DFT results

conversion of aqueous [Au(H₂O)₂]⁺ and C₂H₄NO₂⁻ into dissolved [Au(C₂H₄NO₂)(H₂O)] plus H₂O, ligand, in any protonation state: glycinate by ωB97M-V/SMD//B3LYP-D4 with no outer waters (remark: this method missed its lab check; the method's mean absolute error on like measurements is 8.1 log units) → binding constant expressed as log10 K at 25 °C 15.1, Δ_rG° at 25 °C -86.4 kJ mol⁻¹
the aqueous equilibrium [Co(H2O)6]²⁺ + C6H5O3⁻ ⇌ [Co(C6H5O3)(H2O)4]⁺ + 2 H2O, ligand, in any protonation state: maltolate by LC-ωPBE-D3(BJ)/SMD//B3LYP-D4 with no outer waters (remark: the same calculation in ωB97M-V/SMD missed its lab check; the method's mean absolute error on like measurements is 8.8 log units) → binding constant expressed as log10 K at 25 °C 15.2
stepwise complex formation equilibrium [MoF₃(H₂O)₃] + F⁻ ⇌ [MoF₄(H₂O)₂]⁻ + H₂O in aqueous medium by PBE0-D3(BJ)/SMD//B3LYP-D4 with 12 explicit outer waters (remark: the same calculation in ωB97M-V/SMD missed its lab check; the method's mean absolute error on like measurements is 2.2 log units) → binding constant expressed as log10 K at 25 °C -2.1
formation of [Fe(CN)₄(H₂O)₂]⁻ from [Fe(CN)₃(H₂O)₃] and CN⁻ in aqueous solution with release of H₂O, ligand, in any protonation state: cyanide by ωB97M-V/SMD//B3LYP-D4 with 12 explicit outer waters (remark: this method missed its lab check; the method's mean absolute error on like measurements is 1.8 log units) → binding constant expressed as log10 K at 25 °C 7.7, Δ_rG° at 25 °C -44.1 kJ mol⁻¹
the aqueous equilibrium [NiCl3(H2O)3]⁻ + Cl⁻ ⇌ [NiCl4(H2O)2]²⁻ + H2O by PBE0-D3(BJ)/SMD//B3LYP-D4 with no outer waters (remark: the same calculation in ωB97M-V/SMD missed its lab check; the method's mean absolute error on like measurements is 8.8 log units; a species may have a lower form) → binding constant expressed as log10 K at 25 °C -0.6
the aqueous equilibrium [In(H2O)6]³⁺ + C2H2O2S²⁻ ⇌ [In(C2H2O2S)(H2O)4]⁺ + 2 H2O, ligand, in any protonation state: thioglycolate by ωB97M-V/SMD//B3LYP-D4 with no outer waters (remark: this method missed its lab check; the method's mean absolute error on like measurements is 8.1 log units) → binding constant expressed as log10 K at 25 °C 36.4, Δ_rG° at 25 °C -207.6 kJ mol⁻¹
[Fe(H₂O)₆]^3+ + SO₃^2- = [Fe(SO₃)(H₂O)₅]^+ + H₂O (aqueous), ligand, in any protonation state: sulfite by r2SCAN-D4/SMD//B3LYP-D4 with no outer waters (remark: the same calculation in ωB97M-V/SMD missed its lab check; the method's mean absolute error on like measurements is 8.8 log units) → binding constant expressed as log10 K at 25 °C 33.2
reaction [Au(H₂O)₂]⁺ + C₂H₇NO ⇌ [Au(C₂H₇NO)(H₂O)]⁺ + H₂O in aqueous solution, ligand, in any protonation state: ethanolamine by ωB97M-V/C-PCM//B3LYP-D4 with no outer waters (remark: the same calculation in ωB97M-V/SMD missed its lab check) → binding constant expressed as log10 K at 25 °C 15.7
the aqueous equilibrium [Ag(S2O3)(H2O)]⁻ + S2O3²⁻ ⇌ [Ag(S2O3)2]³⁻ + H2O, ligand, in any protonation state: thiosulfate by r2SCAN-D4/SMD//B3LYP-D4 with no outer waters (remark: the same calculation in ωB97M-V/SMD missed its lab check; the method's mean absolute error on like measurements is 8.8 log units) → binding constant expressed as log10 K at 25 °C 13.1
the aqueous equilibrium [Ga(H2O)6]³⁺ + C2H3O2⁻ ⇌ [Ga(C2H3O2)(H2O)5]²⁺ + H2O, ligand, in any protonation state: acetate by ωB97M-V/C-PCM//B3LYP-D4 with no outer waters (remark: the same calculation in ωB97M-V/SMD missed its lab check) → binding constant expressed as log10 K at 25 °C 23.8
reaction [Pd(NH₃)₂(H₂O)₂]²⁺ + NH₃ ⇌ [Pd(NH₃)₃(H₂O)]²⁺ + H₂O in aqueous solution by ωB97M-V/SMD//B3LYP-D4 with no outer waters (remark: this method missed its lab check; the method's mean absolute error on like measurements is 8.1 log units) → binding constant expressed as log10 K at 25 °C 11.4, Δ_rG° at 25 °C -64.9 kJ mol⁻¹
the aqueous equilibrium [Co(H2O)6]²⁺ + C2H4NO2⁻ ⇌ [Co(C2H4NO2)(H2O)4]⁺ + 2 H2O, ligand, in any protonation state: glycinate by PBE0-D3(BJ)/SMD//B3LYP-D4 with 12 explicit outer waters (remark: the same calculation in ωB97M-V/SMD missed its lab check; the method's mean absolute error on like measurements is 2.2 log units) → binding constant expressed as log10 K at 25 °C 8.0